Crystal	System	Method	Remark	Result
an isolated pair of neutral O and Tl atoms	lowest electronic state found, head-on collision, by centre-of-mass energy	scalar-relativistic Hartree-Fock	not checked against measurements; lacks spin-orbit coupling, which matters here	classical turning point at 1 eV 1.670 angstrom; classical turning point at 3 eV 1.589 angstrom; classical turning point at 10 eV 1.402 angstrom; classical turning point at 30 eV 1.198 angstrom; classical turning point at 100 eV 0.945 angstrom; classical turning point at 300 eV 0.718 angstrom
cobalt–zinc neutral-atom pair in isolation	head-on impact, CM-frame energies, lowest electronic state obtained	scalar-relativistic r2SCAN	not checked against measurements; r2SCAN's free Co atom has a configuration that isn't the lowest in CCSD(T)	classical turning point at 1 eV 1.821 angstrom; classical turning point at 3 eV 1.681 angstrom; classical turning point at 10 eV 1.464 angstrom; classical turning point at 30 eV 1.229 angstrom; classical turning point at 100 eV 0.974 angstrom
an isolated pair of neutral N atoms	lowest electronic state found, head-on collision, by centre-of-mass energy	scalar-relativistic Hartree-Fock	not checked against measurements	classical turning point at 1 eV 0.866 angstrom; classical turning point at 3 eV 0.843 angstrom; classical turning point at 10 eV 0.785 angstrom; classical turning point at 30 eV 0.692 angstrom; classical turning point at 100 eV 0.548 angstrom; classical turning point at 300 eV 0.3877 angstrom
nitrogen–chromium neutral-atom pair in isolation	head-on impact, CM-frame energies, lowest electronic state obtained	scalar-relativistic CCSD(T)	not checked against measurements	classical turning point at 1 eV 1.216 angstrom; classical turning point at 3 eV 1.167 angstrom; classical turning point at 10 eV 1.057 angstrom; classical turning point at 30 eV 0.903 angstrom; classical turning point at 100 eV 0.714 angstrom; classical turning point at 300 eV 0.540 angstrom
gallium–rhodium neutral-atom pair in isolation	head-on impact, CM-frame energies, lowest electronic state obtained	scalar-relativistic CCSD(T)	not checked against measurements	classical turning point at 1 eV 1.730 angstrom; classical turning point at 3 eV 1.662 angstrom; classical turning point at 10 eV 1.518 angstrom; classical turning point at 30 eV 1.329 angstrom; classical turning point at 100 eV 1.084 angstrom; classical turning point at 300 eV 0.847 angstrom
potassium–iodine neutral-atom pair in isolation	head-on impact, CM-frame energies, lowest electronic state obtained	scalar-relativistic ωB97M-V	not checked against measurements	classical turning point at 1000 eV 0.605 angstrom; classical turning point at 3000 eV 0.411 angstrom
argon–cesium neutral-atom pair in isolation	head-on impact, CM-frame energies, lowest electronic state obtained	scalar-relativistic r2SCAN	not checked against measurements	classical turning point at 1 eV 2.641 angstrom; classical turning point at 3 eV 2.311 angstrom; classical turning point at 10 eV 1.927 angstrom; classical turning point at 30 eV 1.563 angstrom; classical turning point at 100 eV 1.186 angstrom; classical turning point at 300 eV 0.874 angstrom
an isolated pair of neutral Al and Sc atoms	lowest electronic state found, head-on collision, by centre-of-mass energy	scalar-relativistic r2SCAN	not checked against measurements	classical turning point at 1 eV 1.946 angstrom; classical turning point at 3 eV 1.773 angstrom; classical turning point at 10 eV 1.474 angstrom; classical turning point at 30 eV 1.211 angstrom; classical turning point at 100 eV 0.928 angstrom; classical turning point at 300 eV 0.647 angstrom
iron–zirconium neutral-atom pair in isolation	head-on impact, CM-frame energies, lowest electronic state obtained	scalar-relativistic r2SCAN	not checked against measurements	classical turning point at 300 eV 0.794 angstrom; classical turning point at 1000 eV 0.590 angstrom; classical turning point at 3000 eV 0.410 angstrom
cadmium–indium neutral-atom pair in isolation	head-on impact, CM-frame energies, lowest electronic state obtained	scalar-relativistic r2SCAN	not checked against measurements	classical turning point at 1000 eV 0.717 angstrom; classical turning point at 3000 eV 0.519 angstrom
an isolated pair of neutral Ni atoms	lowest electronic state found, head-on collision, by centre-of-mass energy	scalar-relativistic r2SCAN	not checked against measurements	classical turning point at 1 eV 1.600 angstrom; classical turning point at 3 eV 1.518 angstrom; classical turning point at 10 eV 1.361 angstrom; classical turning point at 30 eV 1.171 angstrom; classical turning point at 100 eV 0.944 angstrom; classical turning point at 300 eV 0.732 angstrom
chlorine–silver neutral-atom pair in isolation	head-on impact, CM-frame energies, lowest electronic state obtained	scalar-relativistic Hartree-Fock	not checked against measurements	classical turning point at 1000 eV 0.568 angstrom; classical turning point at 3000 eV 0.3864 angstrom